Computed values

a Ga vacancy near the interface of Al2SiO5 on GaN(0001), 6.1 Å into the GaN from interface 1, the Ga face, (0001), of GaN against Al2SiO5, at a site bonded to 4 N / DFT-HSE06 (remark: one site in one model; this method missed its lab check) / vertical level above valence band of GaN (charge -2 to -3) 2.88 eV / relaxation energy after the vertical transition (charge -2 to -3) 0.73 eV / vertical level above valence band of GaN (charge -3 to -2) 1.60 eV / relaxation energy after the vertical transition (charge -3 to -2) 0.55 eV / mass-weighted displacement ΔQ between the charge states (-2/-3) 2.1 amu^½ Å
nitrogen vacancy near the interface of (0001)-oriented GaN with HfO2, 6.2 Å into GaN from interface 2, N-face GaN (000-1) / HfO2, 4-fold Ga coordination / DFT-HSE06 (remark: one site in one model; this method missed its lab check) / vertical level above valence band of GaN (charge 0 to -1) 3.84 eV / relaxation energy after the vertical transition (charge 0 to -1) 0.75 eV / vertical level above valence band of GaN (charge -1 to 0) 2.30 eV / relaxation energy after the vertical transition (charge -1 to 0) 0.79 eV / mass-weighted displacement ΔQ between the charge states (0/-1) 3.4 amu^½ Å
Ga vacancy near the interface of SiO2 on the polar faces of GaN, 3.3 Å into GaN from interface 1, Ga-face GaN (0001) / SiO2, 4-fold N coordination / DFT-HSE06 (remark: one site in one model; not converged with the cell's size; this method missed its lab check) / vertical level above valence band of GaN (charge -1 to -2) 2.33 eV / relaxation energy after the vertical transition (charge -1 to -2) 0.68 eV / vertical level above valence band of GaN (charge -2 to -1) 1.07 eV / relaxation energy after the vertical transition (charge -2 to -1) 0.58 eV / mass-weighted displacement ΔQ between the charge states (-1/-2) 2.1 amu^½ Å